Computed values

formula; symmetry; theory; mixing energy relative to ZnTe and ZnSe in the P6422 structure [meV atom⁻¹]
Zn3TeSe2; I212121; PBEsol+D3; 19.40